DFT results

Calculations on tetragonal HfPd2Cu in I4/mmm, no. 139 with HSE06 (remark: without LO-TO splitting) yield a top zone-centre optical mode of 196 1/cm.
Calculations on Mo7Ge in Pm-3 with PBEsol yield a ρ(300 K) of 51.0 μΩ cm.
With r²SCAN, we obtain for monoclinic ordered Y2In1.5Ga0.5Se in Pm, no. 6 (uniaxial strain ∥ [010]: +0.8%) (remark: without LO-TO splitting) a top zone-centre optical mode of 226 1/cm.
With r2SCAN+D3(BJ), we obtain for AlGa2SbO7 in Cm (remark: doubtful: it includes the strain energy of another functional's geometry) a formation energy from the elements of -2.02 eV atom⁻¹.